Calculated properties

HSE06 on r2SCAN geometries run on In-Ga-O in the amorphous phase (In:Ga at. ratio 3:1), In atom (bonded to 5 O; 3.58 Å from the defect) at interstitial H (charge +1; as a hydroxyl; nearest metals Ga at 2.5 Å, In at 2.5 Å, Ga at 2.7 Å, In at 2.7 Å and Ga at 3.0 Å) (remark: such values missed their lab check, which had only other elements; a learned potential made the glass; includes a lasting rearrangement of the glass) finished: ¹¹⁵In quadrupolar coupling constant C_Q = 290 MHz
r2SCAN with semicore states run on amorphous In-Ga oxide (In:Ga = 2:1), O atom (bonded to 2 In and 1 Ga at 1.79 to 2.13 Å), defect-free, quenched sample 3 (remark: such values missed their lab check; a learned potential made the glass) finished: ¹⁷O quadrupolar coupling constant C_Q = 5.10 MHz